First-principles data

Crystal & Theory & Result \\
\hline
TiN gate on the HfO$_{2}$/SiO$_{2}$ dielectric bilayer (2.2 nm/0.7 nm) with 1 cap-plane scandium, 4 contact-plane tungsten and 2 second-plane oxygen atoms & our DFT code (r²SCAN) & transistor threshold voltage V$_{TH}$ 0.142 V; log₁₀ of the gate current density J$_{g}$ -4.96 A/cm²; Q$_{ch}$/q 8.07 10¹²/cm²; effective workfunction 4.35 eV \\
WC on 2.4 nm HfO2 and 0.7 nm SiO2, oxygen plane with 3 N & our DFT code (LDA) & transistor threshold voltage V$_{TH}$ 0.141 V; Q$_{ch}$/q 7.81 10¹²/cm²; effective workfunction 4.35 eV; separation work 7.36 J m-2 \\
TiC/2.5 nm HfO$_{2}$/0.7 nm SiO$_{2}$ (O plane: 3 N, contact plane: 2 Al + 2 Ga) & VASP (PBE) & transistor threshold voltage V$_{TH}$ 0.607 V; log₁₀ of the gate current density J$_{g}$ -9.07 A/cm²; effective workfunction 4.82 eV \\
high-k/metal gate stack of NbN over 2.5 nm HfO$_{2}$ over 0.4 nm SiO$_{2}$ with 3 N incorporated in the oxygen plane and 4 Re in the contact plane & VASP (PBE) & transistor threshold voltage V$_{TH}$ 0.162 V; log₁₀ of the gate current density J$_{g}$ -4.65 A/cm²; Q$_{ch}$/q 9.66 10¹²/cm²; effective workfunction 4.36 eV \\
NbC/HfO$_{2}$/SiO$_{2}$ (t_HfO$_{2}$ = 2.8 nm, t_SiO$_{2}$ = 0.6 nm, O plane with 3 N) & VASP (PBE) & transistor threshold voltage V$_{TH}$ 0.177 V; log₁₀ of the gate current density J$_{g}$ -7.23 A/cm²; Q$_{ch}$/q 7.36 10¹²/cm²; effective workfunction 4.39 eV \\
high-k/metal gate stack of MoC over 1.8 nm HfO$_{2}$ over 0.7 nm SiO$_{2}$ with 3 N incorporated in the oxygen plane and 4 Al in the contact plane & our DFT code (PBE) & transistor threshold voltage V$_{TH}$ -0.562 V; log₁₀ of the gate current density J$_{g}$ -0.243 A/cm²; effective workfunction 3.64 eV; separation work 6.02 J m-2 \\
TaC on 2.5 nm HfO2 and 0.5 nm SiO2, cap plane with 1 Sc, oxygen plane with 3 C, contact plane with 2 W & VASP (PBE) & transistor threshold voltage V$_{TH}$ 0.515 V; log₁₀ of the gate current density J$_{g}$ -7.16 A/cm²; Q$_{ch}$/q 2.74 10¹²/cm²; effective workfunction 4.72 eV \\
HfN/HfO$_{2}$/SiO$_{2}$ (t_HfO$_{2}$ = 2.4 nm, t_SiO$_{2}$ = 0.7 nm, O plane with 3 N) & drift-diffusion with the PBEsol barrier (HSE06 oxide band edges) & transistor threshold voltage V$_{TH}$ -0.490 V \\
ZrN metal gate on 1.8 nm of HfO$_{2}$ over 0.7 nm of SiO$_{2}$ with 3 zirconium atom(s) in the capping plane and with 3 oxygen-plane and 4 contact-plane sites vacant & VASP (PBE) & transistor threshold voltage V$_{TH}$ 0.0846 V; Q$_{ch}$/q 9.65 10¹²/cm²; effective workfunction 4.29 eV \\
VN on 2.1 nm HfO2 and 0.7 nm SiO2, cap plane with 1 Ga and 2 Zr, oxygen plane with 3 vacant, contact plane with 4 vacant & our DFT code (PBE) & transistor threshold voltage V$_{TH}$ 0.464 V; log₁₀ of the gate current density J$_{g}$ -6.15 A/cm²; Q$_{ch}$/q 3.18 10¹²/cm²; effective workfunction 4.67 eV; separation work 6.83 J m-2 \\